First-principles data

[r²SCAN+rVV10] LaGaSe2 (P2_1/m): quadrupole coupling size (Ga) = 31.6 MHz, highest NQR line (Ga) = 16.1 MHz
[r²SCAN+U] RbNiFeF6 (P312): quadrupole coupling size (Ni) = 2.87 MHz, highest NQR line (Ni) = 1.43 MHz, field gradient Vzz (Fe) = 1.18 ×10²¹ V/m², field gradient's asymmetry (Fe) = 0.00, field gradient Vzz (F) = -5.94 ×10²¹ V/m², field gradient's asymmetry (F) = 0.94
[r2SCAN] CuAuGa2Se4 (I-42m): quadrupole coupling size (Ga) = 7.02 MHz, highest NQR line (Ga) = 3.51 MHz, field gradient Vzz (Se) = -18.1 ×10²¹ V/m², field gradient's asymmetry (Se) = 0.72
[r²SCAN+U] BaCaNiF7 (P21/c): quadrupole coupling size (Ca) = 2.93 MHz, highest NQR line (Ca) = 0.625 MHz, field gradient Vzz (Ni) = -19.6 ×10²¹ V/m², field gradient's asymmetry (Ni) = 0.31, quadrupole coupling size (Ni) = 76.8 MHz, highest NQR line (Ni) = 39.0 MHz
[r2SCAN] Ba2CuZn (Amm2): quadrupole coupling size (Zn) = 11.9 MHz, highest NQR line (Zn) = 3.15 MHz
[r2SCAN] La2ScMg6 (P6/mmm): quadrupole coupling size (Sc) = 18.1 MHz, highest NQR line (Sc) = 3.88 MHz, field gradient Vzz (Mg) = 0.91 ×10²¹ V/m², field gradient's asymmetry (Mg) = 0.22, quadrupole coupling size (Mg) = 4.39 MHz, highest NQR line (Mg) = 1.30 MHz
[r²SCAN+rVV10] C2H10BGa (P212121): quadrupole coupling size (B) = 0.936 MHz, highest NQR line (B) = 0.475 MHz
[r2SCAN] NiSiAsO (P4/nmm): quadrupole coupling size (O) = 0.103 MHz, highest NQR line (O) = 0.031 MHz
[r2SCAN] BaZn2SnSi (I4mm): quadrupole coupling size (Zn) = 5.99 MHz, highest NQR line (Zn) = 1.62 MHz, field gradient Vzz (Sn) = 10.1 ×10²¹ V/m², field gradient's asymmetry (Sn) = 0.00, field gradient Vzz (Si) = 2.59 ×10²¹ V/m², field gradient's asymmetry (Si) = 0.00
[r2SCAN] CeNiRuGe2 (P4/nmm): quadrupole coupling size (Ru) = 92.5 MHz, highest NQR line (Ru) = 27.7 MHz
[r²SCAN+rVV10] Li2SrHfCl8 (P-1): quadrupole coupling size (Sr) = 49.0 MHz, highest NQR line (Sr) = 7.70 MHz, field gradient Vzz (Hf) = 16.8 ×10²¹ V/m², field gradient's asymmetry (Hf) = 0.42, quadrupole coupling size (Hf) = 1370 MHz, highest NQR line (Hf) = 288 MHz
[r2SCAN] Sr4InGa2 (R-3m): quadrupole coupling size (Ga) = 3.17 MHz, highest NQR line (Ga) = 1.58 MHz
[r2SCAN] Sn6TaOF15 (Cc): quadrupole coupling size (O) = 1.67 MHz, highest NQR line (O) = 0.476 MHz
[r2SCAN] Sr2LaBiO6 (R-3): quadrupole coupling size (La) = 56.8 MHz, highest NQR line (La) = 12.2 MHz, field gradient Vzz (Bi) = -3.71 ×10²¹ V/m², field gradient's asymmetry (Bi) = 0.00, quadrupole coupling size (Bi) = 37.9 MHz, highest NQR line (Bi) = 6.31 MHz
[r²SCAN+U] SrCaV2O6 (Pmc2_1): quadrupole coupling size (Ca) = 1.58 MHz, highest NQR line (Ca) = 0.333 MHz, field gradient Vzz (V) = -3.38 ×10²¹ V/m², field gradient's asymmetry (V) = 0.94, quadrupole coupling size (V) = 4.25 MHz, highest NQR line (V) = 0.825 MHz
[r2SCAN] K2MgO2 (Ibam): quadrupole coupling size (Mg) = 9.42 MHz, highest NQR line (Mg) = 2.75 MHz, field gradient Vzz (O) = -1.48 ×10²¹ V/m², field gradient's asymmetry (O) = 0.59, quadrupole coupling size (O) = 0.918 MHz, highest NQR line (O) = 0.260 MHz
[r²SCAN+rVV10] Na2SrOsCl8 (P2/m): quadrupole coupling size (Sr) = 68.7 MHz, highest NQR line (Sr) = 10.5 MHz
[r²SCAN+U] YFeIrO6 (P-31c): quadrupole coupling size (O) = 5.67 MHz, highest NQR line (O) = 1.64 MHz
[r2SCAN] La2NiP2 (P6_3/mmc): quadrupole coupling size (Ni) = 27.0 MHz, highest NQR line (Ni) = 13.5 MHz
[r2SCAN] BaTiSi3O9 (P-6c2): quadrupole coupling size (Ti) = 2.59 MHz, highest NQR line (Ti) = 0.556 MHz, field gradient Vzz (Si) = 2.84 ×10²¹ V/m², field gradient's asymmetry (Si) = 0.56
[r2SCAN] ScPdPt6 (P4/mmm): quadrupole coupling size (Pd) = 73.7 MHz, highest NQR line (Pd) = 22.1 MHz
[r2SCAN] SrPd4Ga2Al (R-3m): quadrupole coupling size (Ga) = 24.9 MHz, highest NQR line (Ga) = 12.5 MHz, field gradient Vzz (Al) = -0.32 ×10²¹ V/m², field gradient's asymmetry (Al) = 0.00, quadrupole coupling size (Al) = 1.13 MHz, highest NQR line (Al) = 0.339 MHz
[r2SCAN] CuGe2As3 (Imm2): quadrupole coupling size (Ge) = 20.5 MHz, highest NQR line (Ge) = 3.39 MHz
[r2SCAN] Ti3PdAl2C (Fd-3m): quadrupole coupling size (Pd) = 45.4 MHz, highest NQR line (Pd) = 13.6 MHz, field gradient Vzz (Al) = -0.09 ×10²¹ V/m², field gradient's asymmetry (Al) = 0.00, quadrupole coupling size (Al) = 0.331 MHz, highest NQR line (Al) = 0.099 MHz
[r2SCAN] EuMnOsP2 (I-4m2): quadrupole coupling size (Mn) = 25.5 MHz, highest NQR line (Mn) = 7.59 MHz, field gradient Vzz (P) = -1.27 ×10²¹ V/m², field gradient's asymmetry (P) = 0.97
[r²SCAN+rVV10] C3H6KNO5 (P2_1/c): quadrupole coupling size (N) = 5.57 MHz, highest NQR line (N) = 5.47 MHz
[r2SCAN] Ca2Zn6Sn (P-3m1): quadrupole coupling size (Zn) = 6.82 MHz, highest NQR line (Zn) = 1.92 MHz, field gradient Vzz (Sn) = 4.70 ×10²¹ V/m², field gradient's asymmetry (Sn) = 0.00
[r2SCAN] Ti4InGaN2 (P-6m2): quadrupole coupling size (Ga) = 61.4 MHz, highest NQR line (Ga) = 30.7 MHz, field gradient Vzz (N) = 0.09 ×10²¹ V/m², field gradient's asymmetry (N) = 0.00, quadrupole coupling size (N) = 0.044 MHz, highest NQR line (N) = 0.033 MHz
[r2SCAN] HfZrNbPd (P4mm): quadrupole coupling size (Zr) = 9.76 MHz, highest NQR line (Zr) = 2.93 MHz, field gradient Vzz (Nb) = 9.94 ×10²¹ V/m², field gradient's asymmetry (Nb) = 0.00, quadrupole coupling size (Nb) = 76.9 MHz, highest NQR line (Nb) = 12.8 MHz
[r²SCAN+rVV10] Na3Sr3SbAs2 (P-62m): quadrupole coupling size (Sr) = 42.5 MHz, highest NQR line (Sr) = 7.08 MHz, field gradient Vzz (Sb) = -12.2 ×10²¹ V/m², field gradient's asymmetry (Sb) = 0.00, quadrupole coupling size (Sb) = 160 MHz, highest NQR line (Sb) = 48.0 MHz
[r²SCAN+rVV10] ScH2Br (R-3m): quadrupole coupling size (Br) = 52.4 MHz, highest NQR line (Br) = 26.2 MHz
[r²SCAN+rVV10] Cs2CaInSb2 (Ibam): quadrupole coupling size (Ca) = 1.33 MHz, highest NQR line (Ca) = 0.257 MHz, field gradient Vzz (In) = -3.26 ×10²¹ V/m², field gradient's asymmetry (In) = 0.37, quadrupole coupling size (In) = 60.8 MHz, highest NQR line (In) = 10.0 MHz